monoclinic intermetallic La4Pd2Sn5 (space group C2/m) by DFT (r2SCAN) -> density of states within about 0.4 eV of the Fermi level 0.470 states/eV per atom
orthorhombic intermetallic Fe2Pt3Ni3 (space group F222) by DFT (PBEsol) (remark: doubtful: it relaxed to a cell whose proportions differ from the given one's by over 8%) -> density of states within about 0.4 eV of the Fermi level 0.948 states/eV per atom, spin polarisation near the Fermi level -52.77 %, largest spin moment on one atom 3.088 μB
Ir8Rh2Co (space group C2/m) by MACE-MPA-0 (machine-learned potential) -> bulk modulus 379 GPa
La2PtN2 (space group I4/mmm), As substituting for N, 1 in 10 by SOGGA -> substitution energy 1.96 eV